compound & system & functional & remark & shortest distance from the molecule's H to the surface's Ti [Å] & net Bader charge of the adsorbed molecule [e] \\
\hline
TiN(100) (clean surface) & H2 adsorbed on a full inhibitor layer of hexafluoroacetylacetone (enol) (bound by Hhfac → C5HO2F6* + ½ H2; 2.8 per nm²), 1.78 nm² of surface per supercell & r2SCAN+rVV10 & - & 2.10 & 0.02 \\
amorphous TiO2 with 4.1 OH per nm², carrying the product of O-H* + Ru(acac)3 → O-Ru(acac)2* + Hacac & H2 adsorbed, 1.46 nm² of surface per supercell & r2SCAN+rVV10 & one patch of a glass that a learned potential made; the precursor's own reaction is doubtful & 2.60 & 0.01 \\